reaction Ru(acac)3* → Ru(CH3C(O)CHC(CH2)O)(acac)2* + H* on Ru(0001) precovered with 12.6 Si per nm², 1.59 nm² cell, acac: acetylacetonate by harmonic transition-state theory on rev-vdW-DF2 (remark: this method missed its lab check on clean surfaces' barriers; the layer has a lower arrangement that the search missed; the barrier may be far too high, as the path may not begin at the reactant's lowest pose; the surface itself rearranges; the layer rearranges into a lower form than its reference; the search may have missed a lower arrangement of the layer; only an estimate, as no saddle converged; may be too fast, as any rise to the separated fragments isn't counted) → log10 of the reactive uptake coefficient per gas-surface collision at T = 300 °C -2.6